First-principles data

Crystal	Symmetry	Functional	Long-wavelength refractive index	Electronic contribution to the dielectric constant	Refractive index at a wavelength of 589 nm	Δn (long-wavelength limit)	Δn(589 nm)	Energy at which direct absorption first reaches 1 per micrometre [eV]
UYSe4	C2/m, #12	r²SCAN+rVV10 shifted to the HSE06 gap	2.70	7.31	3.35	0.351	0.714	1.88
AlGaAg2S4	I-4, #82	r²SCAN shifted to the HSE06 gap	2.34	5.49	2.46	0.055	0.056	2.87
UAgRbSe3	Cmcm, #63	r²SCAN+rVV10 shifted to the HSE06 gap	2.40	5.75	2.64	0.268	0.466	2.22
Ba8As5Br	I-4, #82	r²SCAN+rVV10 shifted to the HSE06 gap	2.84	8.04	3.71	0.076	0.008	1.71